| Crystal | Case | Method | Remark | net growth per cycle (GPC) of Hf at 200 °C [atoms/nm²] | net growth per cycle (GPC) of Si at 200 °C [atoms/nm²] | net growth per cycle (GPC) of Hf at 300 °C [atoms/nm²] | net growth per cycle (GPC) of Si at 300 °C [atoms/nm²] |
|---|---|---|---|---|---|---|---|
| HfBr4/SiH3N(CH3)2 thermal ALD process for HfSi on Si-terminated HfSi(210) (b < c < a setting) | doses: 10 Pa for 2 s then 100 Pa for 10 s, with 5 s purges | a mean-field microkinetic model on rev-vdW-DF2 (worse than guessing on published processes) | this model missed its lab check; saturation is unsure, as dense layers rebuild the surface; no growth of HfSi, with solid C favoured; that may be false, as this functional puts deposition too far uphill | 0.00 | 0.00 | 0.00 | 0.00 |